Computed values

Within HSE06 on r2SCAN geometries, a Zn atom (bonded to 3 O; 3.68 Å from the defect) at an O vacancy holding two H (charge 0; as two H on metals; the missing O was bonded to 2 In, 1 Ga and 1 Zn; nearest metals Zn at 2.0 Å, Ga at 2.4 Å, In at 2.5 Å, In at 2.5 Å and Ga at 3.3 Å) in low-density amorphous structure of InGaZnO4 at 4.75 grams per cubic centimetre (remark: such values missed their lab check; a learned potential made the glass) is found to have a quadrupole coupling C_Q of ⁶⁷Zn of -52.7 MHz.